DFT results

| compound | space group | theory | result |
|---|---|---|---|
| Ca3HfCrO7 | I4mm | GGA-PBEsol | magnetic moment 0.2 μB/atom |
| MnNiS2O8 | P-3m1 | r²SCAN | bulk modulus 106 GPa |